Fm-3m ScAs(100) on P63/mmc MoS2(0001)
functional: r²SCAN+rVV10 with HSE06 band edges
remark: this method failed a lab check: a barrier's change between two metals on one substrate
φ_Bn: 0.272 eV
φ_Bp: 1.17 eV